Simulation summary

Crystal & Space group & System & Functional & Remark & Result & experiment \\
\hline
cubic Pb₃Y & Pm3̄m, cubic & - & r2SCAN meta-GGA & - & ρ_calc 10.28 g/cm3; formation energy with respect to competing phases 17 meV atom⁻¹; E_coh 3.51 eV atom⁻¹; total density of states (TDOS) at EF 0.66 per eV per atom & - \\
La3ZnO & Imma & - & r2SCAN+rVV10 & - & ρ_calc 6.65 g/cm3; formation energy with respect to competing phases 14 meV atom⁻¹; E_coh 4.81 eV atom⁻¹; total density of states (TDOS) at EF 0.63 per eV per atom & - \\
orthorhombic O₅RaTi₂ & Pnma, orthorhombic & - & r2SCANh & - & net spin moment 0.00 μB per atom & - \\
cubic In₂O₄Sr & Fd3̄m, cubic & - & r2SCAN meta-GGA & - & ρ_calc 5.96 g/cm3; formation energy with respect to competing phases 60 meV atom⁻¹; E_coh 4.75 eV atom⁻¹ & - \\
hexagonal FeHf₉W₄ & P6₃/mmc, hexagonal & - & r2SCAN meta-GGA & - & calculated VBM–CBM gap 0.00 eV & - \\
orthorhombic MgN₄Ta₂ & Cmcm, orthorhombic & - & HSE06 hybrid DFT & - & calculated VBM–CBM gap 1.33 eV & - \\
orthorhombic BaF₆Ni₂ & Pnma, orthorhombic & temperature: 300, grain: 50 & Boltzmann equation in the hybrid HSE06 & without scattering by spins & direction-averaged lattice thermal conductivity κ_lat at room temperature from the HSE06 phonon BTE 2.48 W/m-K; smallest principal value of the HSE06 BTE lattice thermal conductivity tensor at room temperature 2.20 W/m-K; HSE06 Boltzmann-transport lattice thermal conductivity anisotropy (highest/lowest direction) at room temperature 1.30; directionally averaged HSE06 κL at room temperature with 50 nm grains 1.7 W/m-K & - \\
tetragonal Ba₄Bi₂I & I4̄2d, tetragonal & - & r2SCAN+rVV10 & - & formation energy -1.32 eV atom⁻¹ & - \\
Mg3SeS2 & Cc & - & HSE06 hybrid DFT & - & V/N 23.9 Å^3/atom & - \\
CaFe2O4-type O₄SrY₂ & - & temperature: 300, mass of: Sr, mass: 9.0 & Boltzmann equation in the hybrid HSE06, with Sr's mass set to 9 & - & orientationally averaged κph at room temperature from the BTE with HSE06 force constants and an artificial mass for one element 5.20 W/m-K; largest principal value of the HSE06 BTE lattice thermal conductivity tensor at room temperature after mass substitution on one element 9.04 W/m-K; lattice thermal conductivity along the least conductive direction at room temperature (BTE, HSE06, atomic mass of one element changed) 3.19 W/m-K; lattice thermal conductivity anisotropy ratio κ_max/κ_min at room temperature (BTE, HSE06, one element's mass changed) 2.83; average κL without isotope scattering at room temperature (HSE06 BTE, one element's mass modified) 5.20 W/m-K; average phonon linewidth-to-frequency ratio at room temperature from the HSE06 Boltzmann transport equation with the mass of one element altered 2.40 % & - \\
defect chalcopyrite Al₂CdTe₄(100) surface & - & - & r2SCAN meta-GGA & - & surface formation energy 0.42 J/m2 & - \\
orthorhombic F₆NaSrV & P2₁2₁2₁, orthorhombic & - & derived from displacements and Berry phases for the dielectric response (r2SCAN+U) & - & average polar-mode frequency ⟨ω⟩ 90 cm^-1 & - \\
Zn2In2S5 & P63mc & - & HSE06 hybrid DFT & - & calculated smallest direct gap 0.86 eV & optical gap = 2.5 eV (hexagonal, 300 K, from fundamental absorption edge) \\
trigonal CInNbV & P3̄m1, trigonal & - & r2SCAN meta-GGA & - & mean interband contribution to Im ε between 800 and 2500 nm 30.4; volume-normalized absorption cross-section of a small spherical particle in water, averaged over λ = 700–1350 nm 5.3 μm² per μm³; volume-normalized absorption cross-section of a small spherical particle in water, averaged over λ = 400–700 nm 11.4 μm² per μm³ & - \\
Sr3Mg3Hg8 & Immm & - & r2SCAN meta-GGA & - & phonon-limited electrical resistivity at room temperature in the lowest-resistivity direction 34.34 micro-ohm cm & - \\
rhombohedral AlCuS₂ & R3̄m, rhombohedral & wavelength: 250, thickness: 2000, diameter: 50, bias: 3, gap: HSE06, bands: semilocal & HSE06, without spin-orbit coupling & - & calculated photodiode band gap 2.55 eV & - \\
Hf4PdCu & Cmmm & gap: HSE06, wavelength: 248, period: 100, width: 30, height: 150 & PBEsol, with independent particles & - & optical constant n of the film at a wavelength of 248 nm 2.20; imaginary part of the film's refractive index at 248 nm 2.33 & - \\
trigonal Bi₂SbTe₃ & P3̄m1, trigonal & - & HSE06+D3 & - & ρ_calc 8.06 g/cm3; formation energy with respect to competing phases 7 meV atom⁻¹ & - \\
trigonal Cd₂MnTe₃ & P3m1, trigonal & - & r2SCAN+rVV10 & - & piezoelectric charge coefficient d33 along the direction of its maximum 3.1 pC/N; e33,max 0.11 C/m2; highest e31,f of a substrate-clamped film 0.11 C/m2; hydrostatic piezoelectric coefficient dh 0.1 pC/N; minimum principal piezoelectric strain coefficient for a field along the polar axis -1.8 pC/N; maximum shear piezoelectric coefficient 5.2 pC/N & - \\
triclinic Cd₂CuO₈P₂ & P1̄, triclinic & - & r2SCAN+U & - & elastic shear modulus 30 GPa; tensile modulus 79 GPa & - \\
rhombohedral ordered Cd₀.₈Zn₀.₂S & R3m, rhombohedral & - & r2SCAN meta-GGA & - & κL along the highest-κ direction at room temperature (r2SCAN, BTE) 7.93 W/m-K & - \\
Ba2Bi2O5 & P21/c & - & r2SCAN meta-GGA & - & κL along the highest-κ direction at room temperature (r2SCAN, BTE) 1.61 W/m-K & - \\
orthorhombic CrN₄Zn₃ & Pmn2₁, orthorhombic & - & r2SCAN meta-GGA & - & net spin moment 0.00 μB per atom & - \\
cubic CdHo₄Pt & F4̄3m, cubic & - & r2SCAN meta-GGA & - & ρ_calc 10.36 g/cm3; formation energy with respect to competing phases -32 meV atom⁻¹; total density of states (TDOS) at EF 0.76 per eV per atom & - \\
trigonal MgNi₂Sn₂ & P3̄m1, trigonal & - & r2SCAN meta-GGA & - & calculated VBM–CBM gap 0.00 eV & - \\
tetragonal AgCdCuSe₄Sn & I4̄, tetragonal & - & r2SCAN meta-GGA & - & B0 55 GPa & - \\
hexagonal Co₃GaGe₂ & P6/mmm, hexagonal & - & r2SCAN meta-GGA & - & lowest mode Grüneisen parameter among Γ-point phonons above 50 cm⁻¹ -0.12; Grüneisen constant of the highest-wavenumber vibration at the Brillouin zone centre 1.84; frequency shift per unit pressure of the highest Gamma-point phonon 4.34 cm⁻¹ per GPa; highest zone-centre vibrational wavenumber excluding the longitudinal-optical (LO) shift 343 cm^-1; dω/dP of the highest Raman-active mode 1.81 cm⁻¹ per GPa; bulk modulus K under hydrostatic loading 145 GPa & - \\
rhombohedral ordered Ga₁.₅Al₀.₅O₃ & R3̄, rhombohedral & - & r2SCAN meta-GGA & - & formation energy -2.37 eV atom⁻¹ & - \\
orthorhombic Hf₂N₂Sc & Immm, orthorhombic & - & r2SCAN meta-GGA & - & B0 178 GPa & - \\
tetragonal CdLi₂O₄Ti(112) surface & I4̄2m, tetragonal & - & r2SCAN meta-GGA & - & surface formation energy 1.08 J/m2 & - \\
Ca2Sc2Sn2O & I4/mmm & - & Boltzmann equation in r2SCAN & - & wave-like tunneling fraction of the lattice thermal conductivity at room temperature from the Boltzmann transport equation with r2SCAN 2.85 %; mean relative phonon linewidth at room temperature (BTE, r2SCAN) 1.65 % & - \\
hexagonal Mn5Si3 & P63/mcm & (10-10) surface & r2SCAN meta-GGA & - & work function Φ 4.73 eV & - \\